Compound  Space group  Theory  Remark  Result
Fe6GaB2  Immm  r2SCAN  -  maximum magnetic moment on an individual atom 2.64 μ_B; magnetic polarization J 1.79 T; abs(P(EF)) 34 %; energy of the lowest non-ferromagnetic order relative to the ferromagnetic state 109 meV per magnetic atom
MnSn₂Se₄  No. 166  r2SCAN+rVV10  -  maximum magnetic moment on an individual atom 4.23 μ_B; magnetic polarization J 0.00 T; abs(P(EF)) 0.00 %; energy of the lowest non-ferromagnetic order relative to the ferromagnetic state -9 meV per magnetic atom
Hf2Cu2In  P42/mnm  r2SCAN+rVV10  the magnetic order is undecided  maximum magnetic moment on an individual atom 0.10 μ_B; magnetic polarization J 0.05 T; abs(P(EF)) 28 %; energy of the lowest non-ferromagnetic order relative to the ferromagnetic state 2 meV per magnetic atom
BaRu₃O₉  No. 11  r2SCAN  -  maximum magnetic moment on an individual atom 0.98 μ_B; magnetic polarization J 0.00 T; abs(P(EF)) 0.00 %
Fe6Si2B  P-62m  r2SCAN  -  maximum magnetic moment on an individual atom 2.45 μ_B; magnetic polarization J 1.61 T; abs(P(EF)) 47 %; energy of the lowest non-ferromagnetic order relative to the ferromagnetic state 61 meV per magnetic atom
USbSe₄  No. 12  r2SCAN+rVV10  -  maximum magnetic moment on an individual atom 1.38 μ_B; magnetic polarization J 0.00 T; energy of the lowest non-ferromagnetic order relative to the ferromagnetic state -12 meV per magnetic atom
Mg₂Ta₃WN₆  No. 193  r2SCAN  -  maximum magnetic moment on an individual atom 0.52 μ_B; magnetic polarization J 0.10 T; abs(P(EF)) 88 %; energy of the lowest non-ferromagnetic order relative to the ferromagnetic state 25 meV per magnetic atom
Y10Pb3Sn3  P-62m  r2SCAN  the magnetic order is undecided  maximum magnetic moment on an individual atom 0.06 μ_B; magnetic polarization J 0.02 T; abs(P(EF)) 2 %; energy of the lowest non-ferromagnetic order relative to the ferromagnetic state 1 meV per magnetic atom